DFT results

We ran r2SCAN+rVV10 on a pseudomorphic Cu film on the bare cubic TaN(100) surface (2 ML coverage) (remark: includes a change of the substrate itself; a soft, vacancy-free slab, unlike the real crystal) and found that its Bader charge per atom of the first layer is -0.12 e.